DFT results

formula, case, theory, remark, result
"hydroxylated α-cristobalite SiO2(101) (single silanols, 4.9 OH/nm²)", "band of the antisymmetric C-H stretch of CH3 bonded to Si (6 modes per cell) at the reacting site before the step O-SiMe3* + AlMe3 → O-AlMe2* + SiMe4 (earlier: SiMe3(NMe2) binds at O-H and loses NMe2 as HNMe2), 1.6 nm² surface cell", rev-vdW-DF2, -, mean length of the stretching bonds 1.103 Å
clean Mo(110) surface, "band of the O-H stretch of OH bonded to three Mo (one mode per cell) at the reacting site before the step OH* → O* + H* (earlier: OH is adsorbed alone), 1.1 nm² surface cell", r²SCAN+rVV10, -, mean length of the stretching bonds 0.964 Å; Cartesian force constant between the bond's two atoms (along the bond) 48.6 eV/Å²
bare Rh(111), "band of the C-H stretch of CH3 bonded to C (mixed with the C-H stretch of CH2 bonded to C and two Rh; the higher in wavenumber of 2 such; one mode per cell) at the reacting site before the step Et* + H* → C2H6 (earlier: C2H6 dissociates at a bond to H), 1.0 nm² cell", r²SCAN+rVV10, -, mean length of the stretching bonds 1.097 Å; Cartesian force constant between the bond's two atoms (along the bond) 28.9 eV/Å²; share of the named motion in the band 73 %
clean Ir(111) surface, "band of the symmetric Ir-N stretch of N bonded to two C and two Ir (mixed with the motion of the slab's own bonds; one mode per cell) at the reacting site before the step NMe2* + H* → HNMe2 (earlier: HNMe2 dissociates at a bond to H), 1.0 nm² surface cell", DFT (PBEsol), -, mean length of the stretching bonds 2.118 Å
H-terminated Si(110) (apart from the reaction site), "band of the Si-H stretch of SiH bonded to three Si (4 modes per cell) beside the reacting site before the step BCl3(g) → BCl2* + Cl* (at two bonded surface atoms (bare Si and bare Si)), 1.3 nm² surface cell", rev-vdW-DF2, -, mean length of the stretching bonds 1.508 Å
"Ru(0001), with a quarter layer of O in hcp hollows (2×2)", "band of the antisymmetric C-H stretch of CH3 bonded to three Ru (one mode per cell) at the reacting site after the step AlMe3 → AlMe2* + Me*, 1.0 nm² surface cell", rev-vdW-DF2, the product may have lower forms, mean length of the stretching bonds 1.105 Å
a-InGaZnO4 with 6.9 surface OH sites per nm², "band of the O-H stretch of OH bonded to two Zn (one mode per cell) at the reacting site before the step O-H* + HfCl4 → O-HfCl3* + HCl, 1.2 nm² surface cell", r²SCAN+rVV10, "one small patch, and a learned potential made the glass", mean length of the stretching bonds 0.965 Å; Cartesian force constant between the bond's two atoms (along the bond) 48.8 eV/Å²
bare (0001) surface of β-Si3N4, "band of the symmetric C-H stretch of CH3 bonded to N (one mode per cell) at the reacting site after the step SiMe3(NMe2) → SiMe3* + NMe2*, 1.5 nm² surface cell", r²SCAN+rVV10, the product may have lower forms, mean length of the stretching bonds 1.098 Å; Cartesian force constant between the bond's two atoms (along the bond) 28.4 eV/Å²
"α-Al2O3(0001) (hydroxylated, bridging OH: 15.3 nm⁻²)", "band of the symmetric C-H stretch of CH3 bonded to C (one mode per cell) at the reacting site after the step O-H* + Si(nPr)Cl3 → O-Si(nPr)Cl2* + HCl, 1.4 nm² surface cell", rev-vdW-DF2, the product may have lower forms, mean length of the stretching bonds 1.105 Å
"hydroxylated hexagonal La2O3(0001), with 10.0 OH per nm²", "band of the antisymmetric La-O stretch of OH bonded to three La (mixed with the bend of OH bonded to three La; 2 modes per cell) at the reacting site after the step O-H* + MoO2Cl2 → O-MoO2Cl* + HCl, 1.2 nm² cell", r²SCAN+rVV10, one of several forms of this termination; the product may have lower forms, mean length of the stretching bonds 2.468 Å; Cartesian force constant between the bond's two atoms (along the bond) 2.8 eV/Å²